Calculated properties

When Zr5Te4 [I4/m] (r2SCAN structure) is calculated with r2SCAN + SOC + Boltzmann transport with a constant relaxation time (remark: the same calculation in r2SCAN missed its lab check on Hall coefficients for a constant mean free path; a component's sign depends on the scattering that is assumed), the weak-field ordinary Hall coefficient at 295 K with the magnetic field along the a axis is 2.37 ×10⁻¹⁰ m³/C, the ordinary part of the weak-field Hall coefficient at 295 K for H//c (RH < 0 if electron-like) is 9.04 ×10⁻¹⁰ m³/C and the orientationally averaged weak-field ordinary Hall coefficient at 295 K is 4.59 ×10⁻¹⁰ m³/C.
We ran HSE06 + Boltzmann transport with a constant mean free path on Rh5B4 [#194] (r2SCAN structure) (remark: the same calculation in r2SCAN missed its lab check; a component's sign depends on the scattering that is assumed) and found that its weak-field ordinary Hall coefficient at 295 K with the magnetic field along the a axis is 3.33 ×10⁻¹⁰ m³/C, its ordinary part of the weak-field Hall coefficient at 295 K for H//c (RH < 0 if electron-like) is 1.03 ×10⁻¹⁰ m³/C and its orientationally averaged weak-field ordinary Hall coefficient at 295 K is 2.56 ×10⁻¹⁰ m³/C.